DFT results

compound & space group & method & result \\
\hline
Ca$_2$Pd$_2$Al & Immm & DFT (r2SCAN) & ε″ (interband, 0.5 eV) 100; ε″ (interband, 0.75 eV) 47; ε″ (interband, 1 eV) 26; ε″ (interband, 1.25 eV) 16; ε″ (interband, 1.5 eV) 10; ε″ (interband, 2 eV) 8.5 \\
K$_2$NaGaP$_2$ & Ibam & r2SCAN+rVV10 shifted to the HSE06 gap & index of refraction along a at a wavelength of 589 nm 2.81; real part of the refractive index for E ∥ b at 589 nm 2.76; n$_c$(589 nm) 2.93 \\
calcium phosphide & C2/m & r2SCAN+rVV10 & P 3p PDOS per atom integrated over occupied states 5.0; occupied P 3p band centre relative to the VBM -0.93 eV \\
MgPd5Au2 & I4/mmm & DFT (r2SCAN) & reflectivity (450 nm) 52 %; reflectivity (550 nm) 59 %; reflectivity (633 nm) 65 %; reflectivity (650 nm) 66 % \\
MgIn2Al & P4mm & DFT (r2SCAN) & width of the hyperbolic frequency range 0.00 eV; average interband dielectric loss factor ε″ over the 800–2500 nm band 84 \\
K$_2$ScTe$_3$O$_{12}$ & R-3m & DFT (r2SCAN) & N_3d(E$_F$) of Sc in states/(eV·Sc atom) 0.047; N_5s(E$_F$) of Te in states/(eV·Te atom) 0.001; N_5p(E$_F$) of Te in states/(eV·Te atom) 0.008; N_2p(E$_F$) of O in states/(eV·O atom) 0.43 \\
RbLiMg(BH$_4$)$_4$ & Aea2 & hybrid DFT (HSE06) & theoretical band gap E$_g$ 7.77 eV \\
K2C4O2S2·2H2O & P21/c & r2SCAN+rVV10 & theoretical band gap E$_g$ 1.51 eV \\
Cs$_2$LiCrH$_6$ & P-3m1 & DFT (r2SCAN) & formation energy relative to the convex hull 0.0 meV atom⁻¹; energy of cohesion 2.39 eV/atom; density ρ 3.23 g/cm³ \\
Ti$_6$Co$_2$Pt & Immm & DFT (r2SCAN) & average interband dielectric loss factor ε″ over the 800–2500 nm band 46 \\
SrCaAl & Pnma & DFT (r2SCAN) & resistivity–mean free path product along the worst axis 153 ×10⁻¹⁶ Ω m² \\
Sc$_4$NS$_3$ & Cmmm & DFT (r2SCAN) & resistivity–mean free path product along the worst axis 24.8 ×10⁻¹⁶ Ω m² \\